First-principles data

La2Ni17 in R-3m, on the lattice of La2Fe17
functional: HSE12s
total magnetic moment per atom: 0.76 μB/atom

Ni$_{5}$Cu$_{3}$ in Cmmm, No. 65
functional: PBEsol+SOC
total magnetic moment per atom: 0.23 μB/atom

SmCuGe in P4/nmm, No. 129
functional: N12
remark: not the ground state
total magnetic moment per atom: 1.92 μB/atom

CrVZrN$_{3}$ in P3m1, No. 156, +0.75% equibiaxial strain in (0001)
functional: DFT-LDA
total magnetic moment per atom: 0.30 μB/atom

Co3PdPtNi3 in Fmmm
functional: r2SCAN meta-GGA
total magnetic moment per atom: 1.12 μB/atom

RhCo7 in P-6m2
functional: r2SCAN meta-GGA
total magnetic moment per atom: 1.68 μB/atom

W$_{3}$VS$_{6}$Se$_{2}$ in P3m1, No. 156
functional: HSE03
total magnetic moment per atom: 0.08 μB/atom

Fe5GaPb2 in I4/mmm
functional: GGA-PBEsol
total magnetic moment per atom: 1.47 μB/atom

FePt2Zn in Pmmm, spins parallel
functional: GGA-PBEsol
total magnetic moment per atom: 0.89 μB/atom

SmNiSi in I41md
functional: LDA+U
total magnetic moment per atom: 1.77 μB/atom

Pb$_{2}$FeNbO$_{6}$ in Fm-3m, No. 225, uniaxial strain ε = +0.8% along [110]
functional: MVS
remark: not the ground state
total magnetic moment per atom: 0.50 μB/atom

TiTaO4 in P21/c
functional: r2SCAN meta-GGA
total magnetic moment per atom: 0.17 μB/atom

Mn$_{4}$CoAl$_{5}$ in P4/mmm, No. 123, +1% equibiaxial strain in (001)
functional: r2SCAN meta-GGA
total magnetic moment per atom: 1.05 μB/atom

GdCoPb$_{5}$ in P4/mmm, No. 123, lattice parameters set to GdCoIn$_{5}$ values
functional: LDA+U
total magnetic moment per atom: 1.04 μB/atom

VPt3Se6Te2 in P3m1, +2% uniaxial strain along [11-20]
functional: SCAN+rVV10
total magnetic moment per atom: 0.14 μB/atom

Co2InAg3Al4 in Amm2
functional: HISS
total magnetic moment per atom: 0.20 μB/atom